Calculated properties

Crystal  Symmetry  System  Functional  Remark  Substitution energy [eV]
V₁₁Ru intermetallic  C2/m  substitutional Fe on the vanadium site (site 3 of 5), 1 in every 22 substituted  r2SCAN meta-GGA  doubtful: it includes the strain energy of another functional's geometry  -0.1
tantalum(V) oxide  Cmmm  substitutional Ir on the Ta site, 1 in every 8 substituted  rev-vdW-DF2  doubtful: it includes the strain energy of another functional's geometry  8.9